First-principles data

HSE06 hybrid DFT predicts that TlScF6 [R-3] (under 15 GPa) (remark: without LO-TO splitting) has a highest zone-center phonon of 625 cm⁻¹.
PBEsol+SOC gives OsHCl6 [C2/m] (at 2 GPa) a magnetic moment of 0.00 μB per atom.
LDA (VWN) predicts that VCuPd2 [P4/mmm] has a density of states within about 0.4 eV of the Fermi level of 0.874 states/eV per atom.
HSE06 hybrid DFT predicts that MgZrTiO5 [Cmc21] has a formation energy of -3.25 eV per atom.
GGA-PBEsol gives K2AlGaTe4 [I-42m] an elastic constant C13 of 8.91 GPa, an elastic constant C33 of 61.70 GPa, an elastic constant C44 of 11.96 GPa, a Poisson's ratio (Hill average) of 0.241, a longitudinal speed of sound in a polycrystal of 2.903 km/s and a transverse speed of sound in a polycrystal of 1.695 km/s.
GFN1-xTB (tight binding) predicts that Ga4N3As [P3m1] (+3% biaxial strain in the (10-10) plane) has a volume of 16.3 Å³ per atom.
PET-OMAD-S (machine-learned potential) gives MgCdSi2P4 [I-4] a volume of 20.8 Å³ per atom.
r2SCAN meta-GGA predicts that Li3NbS4 [P-43m] has a formation energy of -1.32 eV per atom.
GGA-PBEsol predicts that AuInAg2 [P4/mmm] (with the lattice vectors of AuInSn2) (remark: doubtful) has a mean Fermi velocity of 8.440 10⁵ m/s.
DD-RSH-CAM predicts that RbScGeBr6 [P312] has a computed band gap of 5.42 eV.
r2SCAN meta-GGA gives Mg2Zn3STe4 [R3m] a static dielectric constant of 9.1.
DD-r²SCANH predicts that MgGa2GeN4 [I-4] has a computed smallest direct gap of 3.727 eV.
r²SCAN+D3(BJ)-ATM predicts that ZrSe2I2 [C2/m] (+2% biaxial strain parallel to (001)) has an energy relative to the unstrained cell of 5.447 meV/atom and a mean in-plane stress, positive in tension of 1.284 GPa.
rev-vdW-DF2 gives YScAu2Ge2 [P3m1] (+1.6% biaxial strain parallel to (0001)) an energy relative to the unstrained cell of 7.060 meV/atom and a mean in-plane stress, positive in tension of 3.548 GPa.
r2SCAN meta-GGA predicts that CuZnVO4 [Cmcm] has a static dielectric constant of 17.5.
HSE06 hybrid DFT predicts that Al5P4Sb [R3m] (+1% biaxial strain in the (0001) plane, other dimensions held) has a computed smallest direct gap of 1.362 eV.